Relaxed structures from a DFT study of the In vacancy at the P core of the perfect 60° dislocation in InP (F-43m)

They can include metastable forms and reference structures, such as a clean host or a free molecule. Learned potentials proposed many of the starting structures, and made any amorphous part.

The defect in the dipole's cell (In287P288, charge +2), relaxed in r2SCAN:
575
Lattice="19.6787 -20.5315 -0.9592 23.5939 20.5315 0.4259 0 0 16.707" pbc="T T T"
P 25.746 -0.472 -0.307
P 23.933 -3.848 -0.024
In 19.001 -2.993 -0.035
In 26.346 -2.988 -0.027
P 21.72 -7.261 0.144
In 24.126 -6.409 0.115
P 16.645 -3.874 0.071
P 31.585 -3.565 0.105
P 21.533 -17.548 0.184
In 16.817 -16.717 0.242
In 23.987 -16.671 0.17
P 24.15 -14.104 0.215
In 19.355 -13.259 0.243
In 26.596 -13.268 0.238
P 26.654 -10.678 0.209
In 21.79 -9.822 0.202
In 29.085 -9.794 0.244
P 29.099 -7.182 0.161
In 16.903 -6.416 0.206
In 31.529 -6.222 0.206
P 16.968 -14.167 0.31
P 19.394 -10.701 0.255
In 14.644 -9.926 0.322
P 14.574 -7.402 0.28
In 12.284 -3.072 0.345
In 34.217 -2.899 0.401
P 12.243 -10.721 0.504
In 9.883 -6.495 0.615
P 42.202 -0.485 0.556
In 37.485 0.418 0.592
P 7.476 -7.284 0.725
P 9.939 -3.977 0.725
P 35.012 -0.421 0.674
P 38.007 2.939 0.747
In 5.413 -2.93 0.838
In 8.736 0.34 0.862
In 33.447 4.053 0.922
In 35.856 7.291 0.862
P 6.18 -0.459 1.02
P 33.44 6.56 0.98
In 1.393 0.444 1.069
P 31.09 3.17 1.059
In 31.043 10.719 1.075
P 12.763 -0.662 1.188
P 9.221 2.875 1.163
In 11.807 3.597 1.22
In 28.664 7.358 1.16
P 28.646 9.889 1.183
P 11.774 6.255 1.306
P 26.313 6.421 1.298
In 14.184 7.21 1.329
P 14.215 9.827 1.273
P 21.489 9.788 1.336
In 16.653 10.667 1.328
In 23.888 10.674 1.291
P 23.978 13.234 1.321
P 16.743 13.252 1.326
In 26.372 14.144 1.259
P 26.6 16.695 1.342
P 16.754 2.926 1.442
In 26.433 3.873 1.36
P 19.089 6.352 1.393
In 21.496 7.221 1.372
In 19.192 14.083 1.355
P 19.436 16.646 1.418
In 21.899 17.53 1.414
P 24.088 2.952 1.481
In 19.186 3.778 1.484
In 17.105 0.383 1.613
P 29.312 -0.423 1.734
In 24.487 0.419 1.738
P 22.11 -0.47 1.764
In 22.645 -2.993 2.028
In 31.422 0.845 2.02
P 20.257 -3.857 2.067
P 27.683 -3.801 2.093
In 30.127 -2.895 2.132
P 14.802 -0.768 2.125
P 25.383 -7.245 2.212
In 20.487 -6.41 2.221
In 27.805 -6.377 2.231
P 17.95 -17.599 2.319
In 20.362 -16.672 2.27
P 20.533 -14.115 2.325
In 22.946 -13.237 2.294
P 23.001 -10.672 2.29
P 30.283 -10.719 2.346
In 18.196 -9.841 2.339
In 25.422 -9.819 2.283
P 18.106 -7.289 2.295
P 32.741 -7.161 2.316
P 13.332 -4.3 2.323
In 15.573 -3.218 2.3
In 15.816 -13.277 2.4
P 15.821 -10.74 2.422
In 13.421 -6.77 2.439
In 35.217 -6.394 2.45
P 35.409 -3.815 2.495
In 37.929 -3.006 2.546
In 11.027 -9.939 2.608
In 41.044 0.404 2.637
P 11.001 -7.428 2.676
P 38.589 -0.5 2.671
In 6.309 -6.443 2.824
In 8.804 -3.144 2.831
In 34.056 0.671 2.802
In 36.951 3.905 2.844
P 6.417 -3.903 2.924
P 37.015 6.432 2.934
P 34.558 3.154 2.988
P 9.628 -0.697 3.111
P 2.571 -0.441 3.145
In 5.075 0.446 3.129
In 32.248 7.352 3.082
P 32.205 9.865 3.149
P 11.805 -0.985 3.211
P 5.502 2.987 3.222
In 8.01 3.764 3.242
In 29.906 4.03 3.159
P 29.859 6.54 3.235
P 8.117 6.356 3.293
In 13.013 10.746 3.345
In 27.455 10.717 3.283
P 27.509 13.258 3.338
P 15.453 6.381 3.446
In 10.571 7.194 3.362
In 25.104 7.265 3.389
P 17.873 9.808 3.423
P 25.077 9.818 3.373
In 20.295 10.658 3.424
P 20.391 13.225 3.439
In 22.81 14.103 3.416
In 25.498 17.583 3.449
P 13.132 2.898 3.508
P 27.632 3.002 3.452
In 15.567 3.805 3.546
P 22.723 6.377 3.463
In 17.879 7.233 3.473
P 23.069 16.66 3.488
P 20.472 2.947 3.594
In 22.861 3.819 3.554
P 18.421 -0.483 3.797
In 20.828 0.402 3.807
In 28.059 0.491 3.779
P 25.737 -0.475 3.854
P 23.925 -3.848 4.138
In 26.339 -2.99 4.141
In 13.738 0.485 4.118
In 19.071 -2.978 4.155
In 23.975 -16.651 4.335
P 21.716 -7.264 4.311
P 29.099 -7.184 4.335
In 24.122 -6.409 4.284
P 31.585 -3.567 4.28
In 12.151 -3.351 4.31
P 21.526 -17.543 4.351
In 16.814 -16.715 4.412
P 24.142 -14.089 4.383
In 19.351 -13.26 4.417
In 26.588 -13.255 4.399
P 19.387 -10.702 4.424
P 26.651 -10.67 4.377
In 21.785 -9.826 4.374
In 29.084 -9.796 4.415
In 16.948 -6.511 4.431
In 31.529 -6.223 4.381
P 16.774 -3.974 4.38
P 16.962 -14.164 4.479
In 14.653 -9.968 4.551
P 14.607 -7.451 4.553
In 34.219 -2.899 4.577
P 12.244 -10.741 4.674
P 42.181 -0.483 4.715
In 9.844 -6.591 4.786
P 35.013 -0.421 4.85
In 37.488 0.419 4.766
P 7.435 -7.325 4.901
P 9.83 -4.072 4.92
P 38.004 2.941 4.92
In 35.854 7.273 5.04
In 5.444 -2.938 5.051
In 33.444 4.047 5.098
P 6.25 -0.457 5.245
In 1.359 0.453 5.202
P 31.087 3.165 5.233
P 33.436 6.553 5.154
In 8.8 0.393 5.32
In 28.658 7.343 5.338
In 31.025 10.682 5.256
P 9.264 2.916 5.384
P 28.628 9.871 5.362
In 26.376 14.147 5.439
In 26.433 3.869 5.534
P 11.781 6.298 5.493
P 26.307 6.415 5.474
In 14.208 7.227 5.524
P 14.219 9.836 5.452
P 21.497 9.806 5.513
In 16.659 10.673 5.506
In 23.896 10.684 5.468
P 23.982 13.243 5.498
P 16.743 13.255 5.501
In 19.192 14.084 5.527
P 26.62 16.7 5.529
In 11.819 3.688 5.558
P 19.113 6.385 5.576
In 21.52 7.244 5.551
P 19.429 16.647 5.587
In 21.889 17.53 5.572
P 16.849 2.952 5.672
P 24.088 2.953 5.654
In 19.263 3.823 5.679
P 22.124 -0.47 5.925
P 29.306 -0.425 5.905
In 17.298 0.416 5.927
In 24.497 0.421 5.904
In 22.677 -2.989 6.212
P 14.925 -0.526 6.158
In 31.42 0.839 6.187
P 20.3 -3.86 6.256
P 27.678 -3.799 6.265
In 30.124 -2.896 6.305
In 20.357 -16.674 6.443
P 25.378 -7.242 6.384
In 20.512 -6.416 6.403
In 27.801 -6.375 6.403
In 15.54 -3.047 6.398
P 17.944 -17.594 6.495
P 20.529 -14.115 6.501
In 22.942 -13.234 6.472
P 22.996 -10.669 6.465
P 30.282 -10.706 6.523
In 18.216 -9.872 6.537
In 25.418 -9.817 6.456
P 18.146 -7.326 6.516
P 32.743 -7.156 6.493
P 13.254 -4.05 6.49
In 15.823 -13.31 6.589
P 15.846 -10.78 6.625
In 13.393 -6.586 6.607
In 35.219 -6.392 6.628
P 35.412 -3.813 6.673
In 37.934 -3.005 6.722
In 11.054 -9.94 6.78
P 11.023 -7.423 6.847
P 38.59 -0.498 6.846
In 41.046 0.406 6.811
In 6.31 -6.449 7.01
In 34.054 0.668 6.978
In 36.948 3.897 7.024
P 6.449 -3.905 7.132
In 8.858 -3.176 7.103
P 37.014 6.424 7.115
In 4.947 0.482 7.248
P 34.554 3.151 7.166
P 2.492 -0.436 7.284
In 29.91 4.029 7.335
In 32.256 7.354 7.259
P 32.222 9.868 7.324
P 5.486 3.006 7.38
In 7.985 3.825 7.444
P 29.865 6.539 7.411
P 8.105 6.399 7.46
In 27.454 10.717 7.463
In 13.014 10.753 7.526
P 27.507 13.26 7.52
P 9.712 -0.759 7.639
P 27.634 3.002 7.628
P 15.452 6.376 7.636
P 22.734 6.391 7.643
In 10.564 7.213 7.56
In 25.113 7.272 7.568
P 17.869 9.808 7.602
P 25.077 9.824 7.552
In 20.292 10.658 7.602
P 20.381 13.224 7.614
In 22.798 14.1 7.59
In 25.453 17.581 7.603
P 13.131 2.863 7.719
In 15.577 3.799 7.743
In 22.891 3.837 7.737
In 17.88 7.234 7.657
P 23.037 16.657 7.654
P 20.511 2.961 7.788
P 18.56 -0.464 8.037
P 25.739 -0.473 8.031
In 20.935 0.424 8.01
In 28.062 0.492 7.955
In 13.747 0.403 8.198
P 23.938 -3.848 8.326
In 19.092 -2.983 8.328
In 26.349 -2.987 8.322
P 21.523 -17.545 8.524
In 23.969 -16.654 8.515
P 21.727 -7.265 8.5
P 29.097 -7.171 8.508
In 24.131 -6.41 8.467
P 16.751 -3.901 8.474
P 31.584 -3.561 8.455
In 16.816 -16.721 8.599
P 24.14 -14.09 8.558
In 19.357 -13.27 8.605
In 26.58 -13.243 8.585
P 19.399 -10.713 8.624
P 26.648 -10.659 8.552
In 21.793 -9.827 8.559
In 29.08 -9.779 8.59
In 16.936 -6.453 8.588
In 31.529 -6.217 8.557
P 16.967 -14.17 8.675
In 14.65 -9.931 8.704
P 14.594 -7.402 8.683
In 12.168 -3.45 8.675
In 34.22 -2.897 8.754
P 11.611 -0.943 8.82
P 12.249 -10.731 8.859
P 42.178 -0.487 8.891
In 37.49 0.418 8.945
In 9.829 -6.698 8.971
P 35.014 -0.419 9.028
P 7.41 -7.367 9.082
P 9.831 -4.206 9.145
P 38.004 2.941 9.102
In 5.347 -2.944 9.202
In 35.859 7.281 9.219
In 33.446 4.052 9.277
P 33.44 6.558 9.335
P 5.956 -0.43 9.38
In 1.355 0.452 9.389
P 31.088 3.17 9.414
In 31.015 10.647 9.43
In 8.373 0.469 9.459
P 9.178 2.92 9.546
In 28.657 7.33 9.514
P 28.617 9.855 9.539
P 14.213 9.831 9.629
In 23.89 10.681 9.646
In 26.354 14.14 9.615
In 26.44 3.866 9.715
P 11.763 6.273 9.665
P 26.306 6.41 9.653
In 14.187 7.219 9.71
In 21.52 7.246 9.73
P 21.492 9.806 9.692
In 16.654 10.67 9.687
P 23.964 13.238 9.674
P 16.741 13.253 9.68
In 19.19 14.082 9.708
P 26.546 16.693 9.691
P 24.097 2.951 9.84
In 11.771 3.64 9.766
P 19.115 6.39 9.756
P 19.429 16.645 9.767
In 21.89 17.527 9.756
P 16.856 2.958 9.859
In 19.267 3.829 9.859
P 22.154 -0.466 10.14
P 29.309 -0.422 10.084
In 17.348 0.427 10.112
In 24.521 0.421 10.098
P 14.994 -0.516 10.263
P 20.294 -3.857 10.442
P 27.683 -3.797 10.448
In 22.677 -2.991 10.395
In 31.423 0.844 10.366
In 30.128 -2.892 10.485
In 20.366 -16.682 10.628
P 23.006 -10.674 10.647
In 25.425 -9.816 10.64
P 25.385 -7.241 10.567
In 20.505 -6.411 10.583
In 27.807 -6.373 10.585
In 15.601 -3.018 10.561
P 17.953 -17.606 10.673
P 20.539 -14.125 10.684
In 22.951 -13.24 10.656
P 30.277 -10.691 10.69
In 18.204 -9.842 10.709
P 18.125 -7.289 10.681
P 32.742 -7.152 10.669
P 13.386 -4.169 10.725
In 15.818 -13.271 10.767
P 15.824 -10.73 10.803
In 13.43 -6.678 10.815
In 35.218 -6.391 10.806
P 35.411 -3.813 10.85
In 37.933 -3.007 10.901
In 11.054 -9.95 10.976
P 11.036 -7.438 11.044
P 38.593 -0.501 11.025
In 41.051 0.397 10.994
In 6.275 -6.481 11.182
In 8.68 -3.205 11.19
P 11.453 -0.849 11.153
In 34.059 0.673 11.157
In 36.952 3.907 11.203
P 6.309 -3.945 11.282
P 34.557 3.157 11.345
P 37.017 6.435 11.297
In 32.257 7.353 11.442
P 9.316 -0.725 11.483
P 2.453 -0.437 11.492
In 4.894 0.489 11.509
In 29.911 4.031 11.517
P 32.221 9.866 11.506
P 5.465 3.007 11.565
In 7.965 3.825 11.638
P 8.097 6.405 11.637
P 29.866 6.541 11.592
In 27.443 10.701 11.641
In 10.552 7.231 11.723
In 25.108 7.265 11.747
P 25.067 9.814 11.73
In 13.012 10.758 11.702
P 27.476 13.239 11.694
P 27.637 3.002 11.811
P 15.441 6.377 11.811
P 22.728 6.385 11.822
In 17.869 7.23 11.836
P 17.867 9.806 11.781
In 20.288 10.656 11.783
P 20.38 13.222 11.795
In 22.797 14.098 11.775
P 23.036 16.655 11.842
In 25.455 17.577 11.809
P 13.098 2.877 11.898
In 15.542 3.795 11.921
In 22.884 3.832 11.917
P 20.501 2.963 11.97
In 28.07 0.493 12.14
P 18.54 -0.456 12.241
P 25.748 -0.473 12.224
In 20.913 0.427 12.204
In 13.694 0.382 12.296
P 23.936 -3.849 12.509
In 19.074 -2.973 12.513
In 26.348 -2.988 12.504
In 24.13 -6.411 12.646
P 31.586 -3.561 12.634
In 12.032 -3.186 12.598
P 21.523 -17.548 12.714
In 23.972 -16.657 12.709
P 24.146 -14.092 12.745
P 26.652 -10.662 12.737
In 21.794 -9.828 12.734
P 21.726 -7.265 12.675
P 29.1 -7.176 12.691
In 31.53 -6.217 12.736
P 16.733 -3.873 12.679
In 16.821 -16.722 12.768
P 16.972 -14.17 12.834
In 19.36 -13.264 12.777
In 26.59 -13.247 12.771
P 19.397 -10.704 12.788
In 29.086 -9.788 12.774
In 16.927 -6.42 12.768
In 14.647 -9.902 12.913
P 14.589 -7.372 12.934
In 34.222 -2.897 12.932
P 12.254 -10.724 13.053
In 9.851 -6.571 13.128
P 42.169 -0.489 13.086
In 37.496 0.417 13.123
P 7.443 -7.318 13.249
P 35.019 -0.419 13.204
P 9.788 -4.056 13.253
P 38.008 2.94 13.276
In 5.386 -2.927 13.419
In 35.862 7.288 13.404
P 6.085 -0.439 13.541
In 33.449 4.056 13.457
P 33.443 6.563 13.517
In 1.342 0.451 13.601
P 31.091 3.175 13.595
In 31.032 10.69 13.608
In 8.609 0.393 13.735
P 9.21 2.92 13.693
In 28.662 7.347 13.693
P 28.635 9.875 13.716
P 11.755 6.322 13.817
P 26.312 6.417 13.831
P 14.214 9.84 13.804
In 23.887 10.678 13.826
In 26.363 14.142 13.801
In 26.437 3.871 13.894
P 19.101 6.373 13.931
In 14.182 7.228 13.888
In 21.505 7.235 13.907
P 21.489 9.798 13.87
In 16.653 10.67 13.866
P 23.97 13.237 13.856
P 16.741 13.254 13.858
In 19.189 14.081 13.888
P 19.426 16.644 13.948
P 26.578 16.694 13.886
In 21.885 17.525 13.942
P 16.808 2.948 14.028
P 24.094 2.952 14.018
In 11.792 3.703 13.991
In 19.215 3.804 14.032
In 17.073 0.369 14.203
P 22.142 -0.468 14.322
P 29.312 -0.421 14.268
In 24.511 0.422 14.281
In 31.424 0.847 14.547
P 20.281 -3.855 14.623
P 27.683 -3.799 14.627
In 22.665 -2.992 14.574
P 14.68 -0.404 14.566
P 25.383 -7.245 14.747
In 15.465 -2.854 14.665
In 30.128 -2.893 14.663
In 20.364 -16.678 14.81
In 22.952 -13.241 14.836
P 23.004 -10.674 14.826
In 25.425 -9.821 14.821
P 18.128 -7.289 14.845
P 32.743 -7.153 14.848
In 20.504 -6.407 14.756
In 27.805 -6.376 14.763
P 13.18 -3.892 14.813
P 17.95 -17.597 14.853
P 20.537 -14.12 14.861
In 15.826 -13.301 14.932
P 30.283 -10.704 14.878
In 18.211 -9.84 14.878
P 15.849 -10.77 14.961
In 13.352 -6.434 14.969
In 35.219 -6.391 14.984
P 35.413 -3.812 15.029
In 11.056 -9.885 15.145
In 37.935 -3.005 15.083
P 11.017 -7.365 15.21
P 38.594 -0.499 15.208
In 41.052 0.403 15.186
In 34.058 0.67 15.331
In 6.329 -6.417 15.359
In 8.851 -2.968 15.39
In 36.953 3.901 15.378
P 6.485 -3.882 15.459
P 34.559 3.152 15.521
P 37.02 6.427 15.473
P 9.901 -0.684 15.578
In 32.261 7.377 15.618
P 2.508 -0.443 15.67
In 4.984 0.453 15.665
P 5.489 2.989 15.744
In 29.913 4.042 15.694
P 32.231 9.894 15.682
In 7.998 3.803 15.783
P 8.113 6.387 15.819
P 29.872 6.553 15.768
In 27.459 10.726 15.816
P 13.016 2.616 15.947
In 10.574 7.21 15.91
In 25.106 7.269 15.922
P 25.081 9.822 15.905
In 13.013 10.755 15.88
P 27.526 13.268 15.869
P 27.639 3.008 15.987
In 15.336 3.705 16.029
P 15.421 6.326 15.974
P 22.725 6.379 15.996
In 17.838 7.2 16.005
P 17.86 9.785 15.956
In 20.28 10.645 15.959
P 20.379 13.214 15.972
In 22.795 14.094 15.952
P 23.041 16.652 16.021
In 25.458 17.579 15.984
P 20.478 2.948 16.135
In 22.864 3.822 16.091
P 18.444 -0.484 16.323
In 28.067 0.497 16.318
In 20.836 0.405 16.355
